First-principles data

A (110) film of SrSiAs2 (about 10 Å thick (on the ordered crystal's own axes)) was studied in PBEsol, where its electron affinity equals 3.2 eV.
The (11-20) surface of BeZnS2 (Cm) (5.4 Å film) was studied in WC, where its electron affinity equals 3.6 eV.